First-principles data

- PbGeSi4N8 in I-4, +1.5% shear strain between [100] and [001]: GFN1-xTB (tight binding) (remark: doubtful) hole mass (harmonic mean over directions) 1.937 m_e
- In4SiO8 in C2/m, monoclinic, at 12 GPa: mBJ (remark: doubtful) hole mass (harmonic mean over directions) 6.088 m_e
- post-perovskite MgSiO3, +1.2% uniaxial strain along [100]: PBEsol (remark: doubtful) hole mass (harmonic mean over directions) 1.547 m_e
- ScCuHf2N4 in Cmcm, orthorhombic: PBEsol (remark: doubtful: the gap is so narrow that the bands may be inverted) hole mass (harmonic mean over directions) 0.671 m_e
- C6ClI2N3O6 in C2, monoclinic: r2SCAN+D3(BJ) (remark: doubtful) hole mass (harmonic mean over directions) 3.057 m_e
- PbCO3 in Pmmn, orthorhombic, at 2 GPa: TASK (remark: doubtful) hole mass (harmonic mean over directions) 2.710 m_e
- CsCuSe in P63/mmc, hexagonal: PBEsol hole mass (harmonic mean over directions) 0.144 m_e, shear modulus (Hill average) 22.37 GPa, Young's modulus (Hill average) 56.25 GPa, elastic constant C12 33.96 GPa, elastic constant C13 14.80 GPa
- ordered SnSe0.5Te0.5, freestanding sheet, -1% biaxial strain in its plane: r2SCAN hole mass (harmonic mean over directions) 0.186 m_e, energy relative to the unstrained cell 1.580 meV/atom, mean in-plane stress, positive in tension -0.494 N/m